Simulation summary

We ran PBEsol on a (112̄0)-oriented Y₂CF₂ surface in P3̄m1, trigonal (film thickness 7.3 Å) and found that its surface formation energy is 1.5 J/m^2. When a (010) film of VRh5 (about 11 Å thick, with Ir for the outermost Rh) is calculated with PBEsol, the work function is 5.2 eV. When the (001) face of Al₂VO₅ (aluminum vanadium oxide) in Cmcm, orthorhombic (film thickness 4.8 Å) is calculated with r²SCAN, the EA is 3.8 eV. We ran r²SCAN+SOC on the point defect Zr_Ti in Ti₂O₃ (titanium oxide) in Immm, orthorhombic (with 7.14% zirconium) and found that its mean density of states in a window of roughly ±0.4 eV centred on E_F is 0.427 states/eV per atom. When La4P4SeS3 in Pmn21 is calculated with PBEsol, the mean atomic volume is 23 A^3/atom. When Cs₂Al₂P₂S in C2/m, monoclinic is calculated with TM, the conduction-band effective mass is 0.42 m_0. When Ir2Rh in Immm is calculated with PET-OMAD-S (machine-learned potential), the mean atomic volume is 14 A^3/atom. We ran HISS on a (100)-oriented Mg₂CdS₂Se surface in Cmc2₁, orthorhombic (film thickness 6.2 Å) and found that its EA is 2.9 eV. We ran optB88-vdW on the point defect Te_Se (site 1 of 3) in NbSn₂S₃Se₃ in P3m1, trigonal (1 out of 12) and found that its mean density of states in a window of roughly ±0.4 eV centred on E_F is 0.262 states/eV per atom. When Sr substituting for La in LaIn2Sn in P4/mmm (1 in 8) is calculated with r²SCAN, the mean density of states in a window of roughly ±0.4 eV centred on E_F is 0.483 states/eV per atom. When intermetallic Pd₅PtAl₂ in I4/mmm, tetragonal is calculated with r²SCAN, the bulk modulus is 194 GPa. When a neutral Na vacancy (site 2 of 2) in Na3Sr2CaSb2Bi in Amm2 (36-atom cell) is calculated with PBEsol (remark: doubtful), the net spin magnetization integrated over the cell is 0.104 Bohr magnetons and the largest on-site spin moment is 0.030 Bohr magnetons. When the point defect V_Hf (q = 0) (site 4 of 4) in Hf₄NbC₂N₃ in Cm, monoclinic (30-atom host supercell) is calculated with r²SCAN, the mean density of states in a window of roughly ±0.4 eV centred on E_F is 0.230 states/eV per atom. We ran PET-OMAD-S (machine-learned potential) on a (100)-oriented intermetallic SrTiIr surface in P4/nmm, tetragonal (film thickness 8.6 Å) and found that its surface formation energy is 1.1 J/m^2. We ran HSE06 on Sr₂Mo₃WS₁₂ (strontium molybdenum tungsten sulfide) in C2, monoclinic (remark: doubtful: it includes the strain energy of another functional's geometry) and found that its formation energy referenced to the C2/m phases of SrW₂S₆ and SrMo₂S₆ is -1.195 meV atom⁻¹. We ran HSE06 on the point defect Te_Ge (q = 0) in Ba₂GeTe₂F₂ in P4̄m2, tetragonal (28-site supercell, all Δμ = 0 relative to the elemental phases) (remark: doubtful: it includes the strain energy of another functional's geometry) and found that its defect formation enthalpy ΔH_f is 0.4 eV. We ran PBEsol on intermetallic La₃Co in Pnma, orthorhombic and found that its ΔH_f is -0.1 eV atom⁻¹. When S substituting for B in CaPt3B in P4mm (1 in 8) is calculated with r²SCAN (remark: doubtful), the substitution energy E_sub is -0.1 eV. We ran HISS+SOC on the (100) face of LaCoN₃ (lanthanum cobalt nitride) in P1̄, triclinic (film thickness 16.2 Å) and found that its calculated direct gap E_g,dir is 1.966 eV. When the point defect V_Ba (q = 0) in BaMg₂S₃ (barium magnesium sulfide) in Immm, orthorhombic (30-atom host supercell) is calculated with HSE06, the calculated largest energy gap near the Fermi level is 3.202 eV, the calculated occupied-unoccupied gap is 0.000 eV and the largest on-site spin moment is 0.241 Bohr magnetons. We ran PBEsol+SOC on Au substituting for Cu in AgCuF6 in R-3 (1 in 4) and found that its net spin magnetization integrated over the cell is 1.998 Bohr magnetons, its largest on-site spin moment is 0.643 Bohr magnetons and its maximum absolute site-resolved orbital moment m_orb is 0.070 Bohr magnetons. We ran SevenNet-l3i5 (machine-learned potential) on the point defect Pt_Al (q = 0) (5-fold site) in intermetallic SrPtAl₆ in P4/mmm, tetragonal (32-site supercell, all Δμ = 0 relative to the elemental phases) and found that its defect formation enthalpy ΔH_f is -2.5 eV. When the point defect V_Fe (q = 0) in ScFe₂CP in Cmcm, orthorhombic (30-atom host supercell) is calculated with MS-PBEl, the mean density of states in a window of roughly ±0.4 eV centred on E_F is 0.522 states/eV per atom. We ran MACE-MPA-0 (machine-learned potential) on intermetallic FeCo₃Pd₂ in P3̄m1, trigonal and found that its mean atomic volume is 13 A^3/atom. We ran r²SCAN on the (001) surface of Ru2CoAl2 in I4/mmm (14.0 Å film) and found that its surface formation energy is 1.3 J/m^2. We ran r²SCAN on the (110) face of Mg₄CuO₅ (magnesium copper oxide) in I4/mmm, tetragonal (film thickness 8.4 Å) and found that its surface formation energy is 1.0 J/m^2. When a neutral Ga-on-Sb antisite (site 2 of 2) in Ga3Al3As4Sb2 in Pmm2 (24-atom cell, from the pure elements) is calculated with HSE06 (remark: doubtful: it includes the strain energy of another functional's geometry), the defect formation enthalpy ΔH_f is 1.9 eV. We ran HSE06+D3(BJ) on the point defect Hᵢ (q = 0) in W₂TiMoS₈ (tungsten titanium molybdenum sulfide) in Pmm2, orthorhombic (24-site supercell, all Δμ = 0 relative to the elemental phases) (remark: doubtful: it includes the strain energy of another functional's geometry) and found that its defect formation enthalpy ΔH_f is -0.2 eV. We ran HSE06 on the (110) face of Fr₂NaInF₆ (francium sodium indium fluoride) in Fm3̄m, cubic (film thickness 9.5 Å) and found that its surface formation energy is 0.3 J/m^2. We ran HISS on a (100)-oriented CdC₄N₂H₄Cl₂ surface in C2/m, monoclinic (film thickness 17.3 Å) and found that its EA is 3.5 eV. When Zr3Cr2N5 in C2/m is calculated with PBEsol, the mean density of states in a window of roughly ±0.4 eV centred on E_F is 0.350 states/eV per atom, the DOS spin polarization near E_F is -25.39 % and the largest on-site spin moment is 1.900 Bohr magnetons. When the point defect V_Mg (q = 0) (next to 2 Mg and 6 Zn) in intermetallic Mg₄Zn₃ in R3̄, rhombohedral (28-atom host supercell) is calculated with r²SCAN+rVV10, the mean density of states in a window of roughly ±0.4 eV centred on E_F is 0.296 states/eV per atom.